Simulation summary

## Rb2LiYBr6 elpasolite (space group Fm-3m)
r2SCAN + SOC results
valence split off energy: 0.27 eV
valence spin splitting: 0.00 meV
valence spin splitting coefficient α: 0.00 eV Å
conduction split off energy: 0.061 eV
conduction spin splitting: 0.00 meV

## ZnInGaSe2S2 (space group P1)
r2SCAN + SOC results
valence split off energy: 0.23 eV
valence spin splitting: 2 meV
valence spin splitting coefficient α: 0.13 eV Å
conduction spin splitting: 1 meV
conduction spin splitting coefficient α: 0.13 eV Å

## cubic Ba2SrSeO6 (space group Fm-3m)
r2SCAN + SOC results
valence split off energy: 0.018 eV
valence spin splitting: 0.00 meV
valence spin splitting coefficient α: 0.00 eV Å
conduction spin splitting: 0.00 meV
conduction spin splitting coefficient α: 0.00 eV Å

## orthorhombic SrCaMgSbAs (space group Cmc21)
r2SCAN + SOC results
valence split off energy: 0.45 eV
valence spin splitting: 25 meV
valence spin splitting coefficient α: 0.48 eV Å
conduction spin splitting: 0.00 meV

## trigonal RbSrIrCl6 (space group P312)
r2SCAN + SOC results
valence split off energy: 0.60 eV
valence spin splitting: 5 meV
conduction spin splitting: 4 meV

## B1 RbCl
r2SCAN + SOC results
valence split off energy: 0.13 eV
valence spin splitting: 0.00 meV
valence spin splitting coefficient α: 0.00 eV Å
conduction spin splitting: 0.00 meV
conduction spin splitting coefficient α: 0.00 eV Å

## tetragonal Cu2MgSiTe4 (space group I-42m)
r2SCAN + SOC results
valence split off energy: 0.48 eV
valence spin splitting: 0.00 meV
conduction spin splitting: 5 meV
conduction spin splitting coefficient α: 0.24 eV Å

## cubic HfAuIn (space group F-43m)
r2SCAN + SOC results
valence split off energy: 0.46 eV
valence spin splitting: 43 meV
conduction spin splitting: 0.00 meV

## rhombohedral FrYSe2 (space group R-3m)
r2SCAN + SOC results
valence split off energy: 0.46 eV
valence spin splitting: 0.00 meV
valence spin splitting coefficient α: 0.00 eV Å
conduction spin splitting: 0.00 meV
conduction spin splitting coefficient α: 0.00 eV Å

## sulvanite-type Cu3TaSe4 (space group P-43m)
r2SCAN + SOC results
valence split off energy: 0.050 eV
valence spin splitting: 0.00 meV
conduction spin splitting: 16 meV
conduction spin splitting coefficient α: 0.28 eV Å

## half-Heusler HfPtSn
r2SCAN + SOC results
valence split off energy: 0.53 eV
valence spin splitting: 22 meV
conduction spin splitting: 8 meV
conduction spin splitting coefficient α: 0.22 eV Å

## cubic CsRb2IrH6 (space group Fm-3m)
r2SCAN + SOC results
valence split off energy: 0.61 eV
valence spin splitting: 0.00 meV
valence spin splitting coefficient α: 0.00 eV Å
conduction spin splitting: 0.00 meV
conduction spin splitting coefficient α: 0.00 eV Å

## YCuSnSe3 (space group P21/m)
r2SCAN + SOC results
valence split off energy: 0.11 eV
valence spin splitting: 0.00 meV
valence spin splitting coefficient α: 0.00 eV Å
conduction spin splitting: 0.00 meV
conduction spin splitting coefficient α: 0.00 eV Å

## MgHgTe2 (space group P3m1)
r2SCAN + SOC results
valence split off energy: 0.72 eV
valence spin splitting: 0.00 meV
valence spin splitting coefficient α: 0.06 eV Å
conduction spin splitting: 20 meV
conduction spin splitting coefficient α: 1.2 eV Å

## orthorhombic Sr2BeHfS5 (space group Cmc21)
r2SCAN + SOC results
valence split off energy: 0.081 eV
valence spin splitting: 17 meV
valence spin splitting coefficient α: 0.17 eV Å
conduction spin splitting: 0.00 meV
conduction spin splitting coefficient α: 0.06 eV Å

## cubic NaBaTiNbO6 (space group F-43m)
r2SCAN + SOC results
valence split off energy: 0.017 eV
valence spin splitting: 0.00 meV
conduction split off energy: 0.068 eV
conduction spin splitting: 0.00 meV